Calculated properties

rev-vdW-DF2 predicts that the sublimation 1/2 Zn2(S2CNEt2)4(s) → ZnC10H20N2S4(g) (P21/c phase, molecular solid, 2 formula units in each primitive cell) (remark: this method missed its lab check on differences between like compounds; this functional's sublimation energies depend on the pseudopotentials) has a static sublimation energy without vibrational contributions of 159.6 kJ/mol and a ΔH_subl at T = 298 K of 155.9 kJ/mol.

r²SCAN-D4//rev-vdW-DF2 gives the sublimation Zn2(C10H12NO)2(Et)2(s) → Zn2(C10H12NO)2(Et)2(g) (C10H12NO has SMILES CC(C)N=c1cccccc1[O-]) (molecular crystal in the P1̄ structure, primitive cell of 1 formula unit) (remark: the same calculation in rev-vdW-DF2 missed its lab check on differences between like compounds) a static sublimation energy without vibrational contributions of 170.4 kJ/mol, a Δ_subH at 298 K (approximated by static Δ_subE − 2RT) of 165.4 kJ/mol and a change in D4 dispersion energy on sublimation (static, gas minus crystal) of 107.8 kJ/mol.

r²SCAN-D4//rev-vdW-DF2 gives solid Al2(C5H12N2)(Me)4 (P2/c phase, molecular solid, 2 formula units in each primitive cell) (remark: the same calculation in rev-vdW-DF2 missed its lab check on differences between like compounds) a static sublimation energy without vibrational contributions of 100.1 kJ/mol, a ΔH_subl at T = 298 K of 95.1 kJ/mol and a change in D4 dispersion energy on sublimation (static, gas minus crystal) of 56.0 kJ/mol.

r²SCAN+rVV10//rev-vdW-DF2 gives solid CH3BCl5NSi (SMILES CN(B(Cl)Cl)[Si](Cl)(Cl)Cl) (P21/m phase, molecular solid, 2 formula units in each primitive cell) (remark: the same calculation in rev-vdW-DF2 missed its lab check on differences between like compounds) a static sublimation energy without vibrational contributions of 81.9 kJ/mol and a ΔH_subl at T = 298 K of 77.1 kJ/mol.